First-principles data

- P2Se3 (space group P-3m1): r2SCAN+D4 formation energy 0.1 eV/atom
- Zr4Sc (space group I4/m): r²SCAN formation energy 0.0 eV/atom
- YAuInGa4 (space group P4/mmm): MS2 (remark: doubtful: it includes the strain energy of another functional's geometry) formation energy -0.4 eV/atom
- Al2Sr3O6 (space group I4/mmm): r2SCAN+rVV10 formation energy -3.2 eV/atom; vs expt.: Al2Sr3O6 (Pa-3): formation enthalpy = -3544.7 kJ/mol (298 K)
- ordered GeS0.2Se0.8 (space group I4/mmm): r²SCAN formation energy -0.1 eV/atom
- Al3CuRu2 (space group Cmmm): LDA formation energy -0.6 eV/atom
- Zn2K3RbSe4 (space group Cm): HSE06 formation energy -1.2 eV/atom
- Ge2SnTe2S2 (space group Cm): rev-vdW-DF2 formation energy -0.2 eV/atom
- ScBe5 (space group P6/mmm): PBEsol formation energy -0.2 eV/atom
- ZrSnS2Te2 (space group Cm): HSE06+D3(BJ) formation energy -0.8 eV/atom
- Pd2Si3 (space group P6_3/mmc): HSE06 formation energy -0.4 eV/atom
- IrTaO4 (space group I41md): HSE06 formation energy -2.0 eV/atom
- GaInAu2S4 (space group I-4): PBEsol formation energy -0.3 eV/atom
- AlNbTiC (space group P-3m1): HSE06 (remark: doubtful: it includes the strain energy of another functional's geometry) formation energy -0.8 eV/atom
- PdSr3Ba (space group Pm-3m): PET-OMat-S (machine-learned potential) formation energy -0.3 eV/atom
- SrAgGa (space group Imm2): SCAN (remark: doubtful: it includes the strain energy of another functional's geometry) formation energy -0.5 eV/atom
- B2Se2ClF (space group Amm2): LDA formation energy -0.9 eV/atom
- ordered In0.5Ga0.5S (space group P2_1/m): PBEsol formation energy -0.5 eV/atom
- ordered Hg0.5Zn0.5Te (space group Cm): HSE06 formation energy -0.4 eV/atom
- CuCN (space group P6mm): r²SCAN (remark: doubtful: it includes the strain energy of another functional's geometry) formation energy 0.3 eV/atom; vs expt.: CuCN (phase not stated): formation enthalpy = 96.2 kJ/mol (298 K)
- Ga5N2As3 (space group R3m): SevenNet-0 (machine-learned potential) formation energy -0.1 eV/atom
- Ti3HfSi2C6 (space group P3m1): r2SCAN-L formation energy -0.2 eV/atom
- Cu3MgB (space group P6_3/mmc): optB86b-vdW formation energy 0.1 eV/atom
- PbGe2SeTe2 (space group P3m1): r2SCAN+rVV10 formation energy -0.2 eV/atom
- Nb2NaKO6 (space group R3m): r²SCAN formation energy -2.7 eV/atom
- Cs2SeF4Cl2 (space group I4/m): TPSS (remark: doubtful: it includes the strain energy of another functional's geometry) formation energy -1.9 eV/atom
- ordered HgSe0.6Te0.4 (space group R3m): PET-OMAD-S (machine-learned potential) formation energy -0.2 eV/atom
- Cu3Ir (space group Pm-3m): r2SCAN+rVV10 formation energy 0.1 eV/atom
- SnCdNaRbCl6 (space group R3): r²SCAN formation energy -1.6 eV/atom
- Cu6ScY (space group P4/mmm): MACE-MPA-0 (machine-learned potential) formation energy -0.1 eV/atom
- ordered Hf0.5Ti0.5Si (space group Pmn2_1): rMS-RPBEl (remark: doubtful: it includes the strain energy of another functional's geometry) formation energy -0.8 eV/atom
- Ag3Pt2 (space group Immm): PBEsol formation energy 0.0 eV/atom